Simulation summary

With r²SCAN, we obtain for ZnReO3 (space group R32) a volume of 11 Å³/atom.
With Boltzmann equation in PET-MAD, on a structure that the potential relaxed and DFT didn't, we obtain for Ag₂HgI₂Te (space group Cmc2₁) (temperature: 300) a mean width of the phonons, as a share of their frequency, at 300 K by the Boltzmann equation in a learned potential of 11.98 %.
With r²SCAN, we obtain for BaNiTe₂ (space group Cmcm) a volume of 33 Å³/atom.
Calculations on Al₄In₅P₉ (space group I-4m2) with r2SCAN+rVV10 yield a bulk modulus of 80 GPa.
Calculations on Cu₂SiTe₃ (space group Pnnm) (temperature: 900, bands: hse06, carriers: holes, doping: 19) with r2SCAN's bands fitted to HSE06's (with spin-orbit coupling) yield a band gap of the bands used, in HSE06 with spin-orbit coupling of 0.88 eV.
Calculations on Ba₂C₆F₅Sr (space group P6₃/mmc) with r2SCAN, for the best-conducting or the mean polarisation yield an energy of the lowest plasmon for the best-conducting or the mean polarisation of 2.22 eV.
Calculations on Au₄Ga₂Na (space group P2₁/c) with r2SCAN+rVV10 yield a magnetic moment of 0.0 μB/atom.
With GGA-PBEsol, we obtain for a (01-16)-oriented surface of N₃YZr₂ (space group P-3m1) a surface energy of 1.4 J/m2.
Calculations on ScMnCo4Sn2 (space group I41/amd) with GGA-PBEsol yield a largest atomic moment of 3.04 μB, a magnetisation of 0.65 T, a size of the spin polarisation at Fermi level of 88 % and a lead of parallel spins over the best other order of 57 meV per magnetic atom.
With Meep, on r2SCAN with the gap of HSE06, we obtain for AgP₃Sn₂ (space group Cmc2₁) a wire-grid extinction ratio at 365 nm of 32.8 dB and a wire-grid transmittance at 365 nm of 64 %.
With G0W0@r2SCAN, we obtain for Ga₂P₂Sr (space group P2/m) an electrons' onset of fast impact ionisation by G0W0 of 4.7 eV, a holes' onset of fast impact ionisation by G0W0 of 5.0 eV, a lifetime of electrons 15 eV above the conduction bottom by G0W0 of 0.43 fs and a theoretical band gap by G0W0, as the ionisation rates use it of 1.25 eV.
Calculations on O₆Ta₂Ti (space group P4₂/mnm) with r2SCAN+U yield a magnetic moment of 0.0 μB/atom.
Calculations on a (011)-oriented surface of CTa₃ (space group Immm) with r2SCAN+rVV10 yield a work function of 4.2 eV.
Calculations on PbPtS₃ (space group Pnma) (temperature: 600, bands: hse06, carriers: electrons, doping: 19) with strained cells' stresses (r2SCAN+rVV10) yield a longitudinal modulus, as AMSET was given it of 87 GPa.
Calculations on Ba₆BiGePt (space group P-6) with r²SCAN yield a density of 6.07 g/cm³, a cohesive energy of 3.34 eV/atom and a states at Fermi level of 0.752 per eV per atom.
Calculations on a (100)-oriented surface of Al₄SnTe₄ (space group Pa-3) with r²SCAN yield an ionization potential of 5.2 eV.
Calculations on Ag₂IrO₄Sc (space group P-31m) (temperature: 300, grain: 50) with Boltzmann equation in r2SCAN yield a mean lattice thermal conductivity at 300 K by the Boltzmann equation in r2SCAN of 7.39 W/(m K), a lattice thermal conductivity in its worst direction at 300 K by the Boltzmann equation in r2SCAN of 6.51 W/(m K), a ratio of the best direction's lattice thermal conductivity to the worst's at 300 K by the Boltzmann equation in r2SCAN of 1.41, a mean width of the phonons, as a share of their frequency, at 300 K by the Boltzmann equation in r2SCAN of 1.66 %, a share of the lattice thermal conductivity that is tunnelling between modes at 300 K by the Boltzmann equation in r2SCAN of 5.54 % and a mean lattice thermal conductivity in r2SCAN at 300 K in grains of 50 nm of 4 W/(m K).
With r2SCAN+rVV10, we obtain for a (22-1)-oriented surface of Bi₂O₄Sr (space group C2/c) a surface energy of 0.6 J/m2.
With r²SCAN, we obtain for Cr₃Mg₁₆S₁₉ (space group R-3m) a volume of 17 Å³/atom.
Calculations on AlCrSi (space group I4mm) with r²SCAN (remark: the magnetic order is undecided) yield a largest atomic moment of 1.28 μB, a magnetisation of 0.00 T, a size of the spin polarisation at Fermi level of 0.00 % and a lead of parallel spins over the best other order of -3 meV per magnetic atom.
Calculations on Hg₅S₁₂Zn₇ (space group C2) with r2SCANh yield a static dielectric constant of 12.
With r²SCAN, we obtain for Ir3Si (space group I4/mcm) a magnetic moment of 0.0 μB/atom.
With r²SCAN, we obtain for CuPd₃Zn₅ (space group C2/m) (NSP calculation) a density of 9.57 g/cm³, a cohesive energy of 3.03 eV/atom and a states at Fermi level of 0.366 per eV per atom.
Calculations on Na9Li3Fe6(PO4)8 (space group R3) with r2SCAN+U yield a density of 2.93 g/cm³ and an energy above competing phases of 51 meV/atom.